Calculated properties

When inward hopping of N atoms at the stepped (211) facet of Ir (N coverage 5.5 nm⁻² (4 per cell), least strongly bound atom, lowest-energy subsurface site at depth ≤ 2.15 Å → lowest-energy site at depth 2.15–4.3 Å, others stay on the surface) is calculated with RPBE on rescaled rev-vdW-DF2 geometries (remark: not checked against measurements), the overall energy barrier without zero-point correction is 2.42 eV. We ran r2SCAN+rVV10 on the etch step *RuO2 + *F → RuO2F(g) (the Ru is an adatom, and takes F from the terrace) on Ru(10-10) whose terrace holds 1.1 F atoms per nm² (A = 0.92 nm² per surface cell) (remark: not checked against measurements; r2SCAN+rVV10's magnetism here may be an artefact; the open-shell product is less sure) and found that its overall activation barrier including product desorption (maximum energy increase from any state to a subsequent one) is 6.69 eV. We ran BEEF-vdW on rescaled rev-vdW-DF2 geometries on outward migration of hydrogen at Mo(100) (hydrogen at 1.3 atoms per nm², moving from its lowest energy minimum at depths of 2.15 to 4.3 Å to its lowest at depths up to 2.15 Å) (remark: the same calculation in rev-vdW-DF2 missed its lab check) and found that its overall energy barrier without zero-point correction is 0.36 eV. We ran HSE06-D3(BJ)//r2SCAN+rVV10 with a ωB97M-V cluster correction on the etch step (*Ge)(*GeH)2Ge• + ClF3(g) → (*Ge)(*GeH)2GeF + ClF2(g) (the dangling bond taking F from ClF3) on Ge(110), with one H on each top Ge atom (1.36 nm² cell) (remark: r2SCAN+rVV10 missed its lab check on barriers; a structure isn't fully relaxed; no saddle was found; other bonds change too; semilocal DFT tends to lower or remove radicals' barriers) and found that its overall E_a (max. rise from any state to a later one, incl. desorption) is 2.46 eV. We ran ωB97M-V//r2SCAN+rVV10 on the reaction O-H* + W(NtBu)2(NMe2)2 → O-W(NtBu)2(NMe2)* + HNMe2 (first ligand exchange) on m-HfO2(-111) surface with mixed hydroxylation, 2.3 bridging and 2.3 terminal OH per nm² (lateral cell area of 1.31 nm²) (remark: r2SCAN+rVV10 missed its lab check on barriers; a lower path may exist; the path ends above the lowest product, and the step's own rise may be far lower) and found that its effective energy barrier including the desorption step (largest climb from any state to any later state) is 1.25 eV. We ran RPBE//r2SCAN+rVV10 on the reaction SiH2Cl* + H* → SiH2* + HCl(g) (elimination from an adsorbed fragment; the group's Cl leaves with the other site's H) at two neighbouring atoms of a step's edge (Si-SiH2Cl and Si-H) on otherwise hydrogen-covered silicon (001)-(2×1) surface with SB steps in the nonrebonded configuration (lateral cell area of 4.73 nm²) (remark: not checked against measurements; a lower path may exist; the path ends above the lowest product, and the step's own rise may be far lower; the path's product lies well above the lowest) and found that its effective energy barrier including the desorption step (largest climb from any state to any later state) is 2.68 eV. When the ligand transfer F* + Al(C2H5)3 → C2H5* + AlF(C2H5)2, which hands C2H5 to a top Al atom (originally bonded to 3 O and 3 F) on fluorinated alpha-Al2O3(0001), 15.3 F/nm² (A = 1.37 nm² per surface cell) is calculated with HSE06-D3(BJ)//r2SCAN+rVV10 (remark: r2SCAN+rVV10 missed its lab check on barriers; a surface atom is also pulled from its site; the product has a lower form), the overall activation barrier including product desorption (maximum energy increase from any state to a subsequent one) is 2.75 eV. We ran HSE06-D3(BJ)//r2SCAN+rVV10 on the reaction GeH3(g) + H* → GeH4(g) (abstraction by a radical) at a surface Ge atom next to Ge on H-terminated Si(001)-(2×1) (lateral cell size 2.36 nm²) (remark: r2SCAN+rVV10 missed its lab check on barriers; no saddle was found) and found that its overall E_a (max. rise from any state to a later state, incl. desorption) is 0.31 eV. When the etch step (*O)3Si(CH3) + HF(g) + H2O(g) → (*O)2SiF(CH3) + *OH + H2O(g) (HF breaking the Si-O back bond, with H2O as the proton's relay) on α-cristobalite SiO2 (101) slab, Si-CH3 coverage 4.9 nm⁻² (1.63 nm² slab model) is calculated with HSE06-D3(BJ)//r2SCAN+rVV10 with a CCSD(T) cluster correction (remark: r2SCAN+rVV10 missed its lab check on barriers; a better way to the gas may need less), the overall E_a (max. rise from any state to a later one, incl. desorption) is 1.43 eV. When the reaction O-H* + W(NtBu)2(NMe2)2 → O-W(NtBu)2(NMe2)* + HNMe2 (first ligand exchange) on OH-covered a-InGaZnO4 with 6.9 OH sites per nm² (lateral cell size 1.16 nm²) is calculated with rev-vdW-DF2//r2SCAN+rVV10 (remark: r2SCAN+rVV10 missed its lab check on barriers; one patch of a glass that a learned potential made), the overall E_a (max. rise from any state to a later state, incl. desorption) is 0.59 eV. When the etch step *Ta + *OH + HF(g) → *Ta-F + H2O(g) (HF turning OH into H2O) on Ta2O5 (amorphous, OH surface density 4.7/nm²) (one Ta whose initial Ta–O distances are 1.90, 1.90, 1.90, 2.04, 2.09, 2.10 Å, in a 1.27 nm² cell) is calculated with r2SCAN+rVV10 (remark: not checked against measurements; a better way to the gas may need less; a higher saddle may lie on the way; one patch of a glass that a learned potential made; other bonds change too; the saddle covers only a later part of the step; the surface is metastable, as it has a lower form), the overall E_a (max. rise from any state to a later one, incl. desorption) is 1.46 eV. When outward diffusion of N at the Mo/Si-terminated tetragonal MoSi2(110) surface (the most weakly bound atom of an adsorbed layer of 5.6 N atoms/nm² (3 per cell), with the others left on the surface, from its most stable site 2.15 to 4.3 Å deep to that up to 2.15 Å deep) is calculated with RPBE on rescaled rev-vdW-DF2 geometries (remark: not checked against measurements), the overall energy barrier without zero-point correction is 0.58 eV.